Computed values

GGA-PBEsol predicts that an ordered AlAs0.5Sb0.5(11-20) slab (P3m1) (10.4 Å thick film) has a γ_surf of 0.58 J/m². GGA-PBEsol predicts that the (110) surface of TaNbC2 (P4/mmm) (8.9 Å film) has a γ_surf of 1.78 J/m².